Simulation summary

Compound  Space group  System  Method  Work function Φ [eV]
InFeTi2(110) surface  P4/mmm  6.1 Å film  DFT (PBEsol)  4.37